Simulation summary

compound, system, method, remark, ΔE_overall per atom removed [eV]
HfF₄(100) facet, "reaction Hf* + 4 F* + 4 Hacac(g) → Hf vacancy + Hf(acac)4(g) + 4 HF(g) at a top Hf atom (originally bonded to 6 F), 1.52 nm² cell", rev-vdW-DF2//r2SCAN+rVV10, r2SCAN+rVV10 missed its lab check on which materials etch, 3.04
α-AlF₃(011̄2) + 1 AlF₃, "reaction Al* + 3 F* + 3 Sn(acac)2(g) → Al(acac)3(g) + 3 SnF(acac)(g) at the added Al atom (originally bonded to 5 F), 1.92 nm² cell", rev-vdW-DF2//r2SCAN+rVV10, r2SCAN+rVV10 missed its lab check on which materials etch, 1.16